| Formula | Space group | System | Theory | Remark | Result |
|---|---|---|---|---|---|
| O$_8$V$_3$Zn$_2$ | C2/m | neutral vanadium antisite on the Zn site, 26 atoms per supercell | r2SCAN | - | net spin moment of the cell 9 μB; largest spin moment on one atom 1.173 μB |
| CaO$_6$PbTi$_2$ | Amm2 | neutral Ti antisite on the Ca site, 40 atoms per supercell | r2SCAN | doubtful: the moment doesn't fit the electron count, so bands are partly filled on this k-mesh | net spin moment of the cell 1.333 μB; largest spin moment on one atom 0.974 μB |
| BiNa$_2$O$_6$Ta | R3 | substitutional Ge on the Bi site, 1 out of 4 | HSE06 | doubtful | net spin moment of the cell 0.500 μB; largest spin moment on one atom 0.054 μB |
| stannous oxalate | C2/c | substitutional As on the Sn site, 1 out of 6 | r2SCAN | - | net spin moment of the cell 1 μB; largest spin moment on one atom 0.056 μB |
| Ga3Al4P4As3 | R3m | S substituting for P (site 2 of 4), 1 in 12 | LDA | doubtful | net spin moment of the cell 0.150 μB; largest spin moment on one atom 0.028 μB |
| H$_6$IrNaRa | F$\bar{4}$3m | neutral Ra monovacancy, 36 atoms per supercell | PBEsol+D3(BJ)-ATM | - | net spin moment of the cell 2 μB; largest spin moment on one atom 0.175 μB |
| AgCoMo$_6$ | Pm$\bar{3}$ | neutral Co antisite on the Ag site, 32 atoms per supercell | HSE06 | doubtful | net spin moment of the cell 13.51 μB |
| In2Ga3AlAs6 | P2 | neutral As vacancy (next to 2 Ga and 2 In), 24-atom cell | HSEsol | doubtful | net spin moment of the cell 0.000 μB; largest spin moment on one atom 0.000 μB |
| aluminium vanadate | Pnc2 | neutral vanadium monovacancy, 24 atoms per supercell | PBEsol | - | net spin moment of the cell 5 μB; largest spin moment on one atom 0.853 μB |
| Ag$_6$O$_8$SSi | I4$_1$/amd | substitutional Se on the Ag site (5-fold site), 1 out of 12 | N12 | - | net spin moment of the cell 1 μB; largest spin moment on one atom 0.232 μB |
| In2GaAl3N6 | R3 | C substituting for N (site 2 of 4), 1 in 24 | r2SCAN | - | net spin moment of the cell 1 μB; largest spin moment on one atom 0.382 μB |
| rhombohedral perovskite LAO | - | substitutional Ta on the La site, 1 out of 8 | LDA | - | net spin moment of the cell 1.998 μB; largest spin moment on one atom 1.198 μB |